Calculations on a two-dimensional structure of ZrSnS2Te2 (space group Pm, no. 6) (1 ML) with HSEsol yield a density of states within about 0.2 eV of the Fermi energy of 0.224 states/eV per atom.
Calculations on ZnInSn (space group F-43m, no. 216) with HSE06 (remark: doubtful) yield a density of states within about 0.2 eV of the Fermi energy of 0.426 states/eV per atom and an average vF of 12.48 10⁵ m/s.
Calculations on the (0001) surface of Ag4CuS2 (space group R-3m, no. 166) (film 21.3 angstroms in thickness) with vdW-DF3-opt2 yield a density of states within about 0.2 eV of the Fermi energy of 0.389 states/eV per atom.
With PBEsol, we obtain for MoPAs (space group Cmc21, no. 36) a density of states within about 0.2 eV of the Fermi energy of 0.174 states/eV per atom.
Calculations on the (110) surface of Ti4Fe (space group I4/m) (15.0 Å film) with r²SCAN yield a density of states within about 0.2 eV of the Fermi energy of 1.098 states/eV per atom.
Calculations on the (11-20) surface of VHf2TaC4 (space group R-3m, no. 166) (film 7.9 angstroms in thickness) with r²SCAN+SOC yield a density of states within about 0.2 eV of the Fermi energy of 0.259 states/eV per atom.
Calculations on the (111) surface of IrRh3 (space group Pm-3m, no. 221) (film 4.4 angstroms in thickness) with r²SCAN+SOC yield a density of states within about 0.2 eV of the Fermi energy of 1.534 states/eV per atom.
Calculations on the (100) surface of V5Ge (space group Cmmm) (6.2 Å film) with BLYP yield a density of states within about 0.2 eV of the Fermi energy of 1.300 states/eV per atom.
Calculations on the (001) surface of Ti2V3C4 (space group C2/m, no. 12) (film 19.0 angstroms in thickness) with HISS yield a density of states within about 0.2 eV of the Fermi energy of 0.323 states/eV per atom.
With optB86b-vdW, we obtain for the (0001) surface of hcp Ca (film 19.2 angstroms in thickness) a density of states within about 0.2 eV of the Fermi energy of 1.426 states/eV per atom.
Calculations on the (11-20) surface of Ag6Cu (space group R-3, no. 148) (film 7.5 angstroms in thickness) with HSE06 (remark: doubtful) yield a density of states within about 0.2 eV of the Fermi energy of 0.218 states/eV per atom.
Calculations on the (100) surface of UCuSb2 (space group P4/nmm, no. 129) (film 4.3 angstroms in thickness) with r²SCAN yield a density of states within about 0.2 eV of the Fermi energy of 0.740 states/eV per atom, a spin polarization near the Fermi level of 22.30 % and a largest atomic spin magnetic moment of 2.412 Bohr magnetons.
With LDA, we obtain for the (010) surface of TiMn2Pt3 (space group Cmmm, no. 65) (film 11.8 angstroms in thickness) (remark: not the ground state) a density of states within about 0.2 eV of the Fermi energy of 0.779 states/eV per atom, a spin polarization near the Fermi level of -34.31 % and a largest atomic spin magnetic moment of 4.253 Bohr magnetons.
Calculations on the (110) surface of Mg5Pd (space group P4/mmm, no. 123) (film 9.1 angstroms in thickness) with PBEsol (remark: doubtful) yield a density of states within about 0.2 eV of the Fermi energy of 0.424 states/eV per atom.
With optB88-vdW, we obtain for a film, in (001) orientation, of Cu3Sn (~10 Å thick, outermost Sn replaced by Al) (remark: doubtful) a density of states within about 0.2 eV of the Fermi energy of 0.334 states/eV per atom.
Calculations on a (110) film of ZrTiPd2 (about 13 Å thick (on the ordered crystal's own axes), with Zn for the outermost Pd) with HSE06 yield a density of states within about 0.2 eV of the Fermi energy of 0.497 states/eV per atom, a spin polarization near the Fermi level of -7.70 % and a largest atomic spin magnetic moment of 1.426 Bohr magnetons.